Simulation summary

Zr3Ti3GaBi2 in P-62m, +1.6% biaxial strain in the (0001) plane | r²SCAN | relative change in the (0001) interplanar spacing: -1.256 %
monoclinic Ge1 Mg1 O3 in #11, -1.5% uniaxial deformation along [010] | LMBJ (remark: doubtful) | directionally averaged hole effective mass (harmonic mean): 4.325 m_e
hexagonal Cr1 Ni1 Sb2 in #194, in the unit cell of NiWSb₂ | BEEF-vdW | DOS within ~0.2 eV of EF: 0.658 states/eV per atom | spin polarization around the Fermi energy: -14.95 % | maximum atom-resolved spin moment: 3.018 μB
monoclinic Al2 As4 Ca2 Sr1 in #12, applied [001]–[010] shear of +2.25% | PET-MAD-S 1.6 (machine-learned potential) | strain energy per atom: 0.824 meV per atom | shearing stress (τ): 0.444 GPa
cubic In1 Ru2 Ta1 in #225 | LDA (remark: doubtful: the average over energy may be far from the value at the Fermi level itself, and can even change the other way) | DOS within ~0.2 eV of EF: 0.159 states/eV per atom
WC-type NbN, applied [112̄0]–[11̄00] shear of +3% | HSE06 | computed bandgap: 0.00 eV; vs lab value: unstrained NbN (δ, cubic, Fm-3m): band gap = 0 eV (a metal, no gap)
tetragonal Fe2 Mn1 Ni1 in #123, under biaxial strain of +1.6% in the (001) plane, other dimensions fixed | HSE12s | DOS within ~0.2 eV of EF: 0.356 states/eV per atom | spin polarization around the Fermi energy: -50.60 % | maximum atom-resolved spin moment: 3.682 μB
tetragonal Ba2 Na1 P2 Rb1 in #115 | PET-OMat-S (machine-learned potential) | modulus of rigidity (Hill average): 7.99 GPa | VRH Young's modulus: 21.74 GPa | elastic modulus C11: 37.20 GPa | elastic modulus C12: 26.68 GPa | elastic modulus C13: 14.34 GPa | elastic modulus C33: 48.31 GPa
tetragonal Al4 Pt1 Si1 in #123 | GGA-PBEsol | DOS within ~0.2 eV of EF: 0.271 states/eV per atom
tetragonal Ir1 Ru7 in #123 | SevenNet-0 (machine-learned potential) (remark: doubtful: it relaxed to a cell whose proportions differ from the given one's by over 8%; without LO-TO splitting) | ω_max(Γ): 172 1/cm
monoclinic Mo4 Nb1 V1 in #11 | HSE06 | volume per atom: 15.3 Å^3/atom
tetragonal Cu3 Zr4 in #139, in the unit cell of Ti₄Cu₃ | SOGGA | computed bandgap: 0.00 eV